PBEsol run on Ag₃TaS₃Te in R3m finished: elastic stiffness coefficient c13 = 20.45 GPa, elastic stiffness coefficient c33 = 33.00 GPa, elastic stiffness coefficient c44 = 18.14 GPa, polycrystalline Poisson's ratio ν (Hill average) = 0.286, speed of sound (longitudinal, polycrystalline) = 2.869 km s⁻¹, transverse elastic wave velocity in the polycrystal = 1.570 km s⁻¹